1. AlCo3Si5(110) surface (C2/c), 9.7 Å film: HSEsol workfunction 4.77 eV